First-principles data

Task: estimate the r²SCAN result for $\mathrm{C_{i}}$ diffusion in tantalum nitride (Ta$_4$N$_3$) in I4/mmm, no. 139 (on the way C takes a site of N and pushes that atom out, at the highest saddle for diffusion within the (001) plane, C next to 5 Ta, host N displaced off the lattice sites).
Answer: vibrational quantum of C for the lower of two modes orthogonal to the reaction coordinate (rigid host) 46 meV and higher vibrational energy ħω of C perpendicular to the migration path (host atoms fixed) 132 meV

Task: estimate the r²SCAN result for $\mathrm{C_{i}}$ diffusion in titanium aluminum nitride (Ti$_2$AlN) in P6$_3$/mmc, no. 194 (ground state: C on a N site with the N kicked out, highest-energy saddle of migration within (001), C next to 3 Al + 2 Ti).
Answer: vibrational quantum of C for the lower of two modes orthogonal to the reaction coordinate (rigid host) 30 meV and higher vibrational energy ħω of C perpendicular to the migration path (host atoms fixed) 96 meV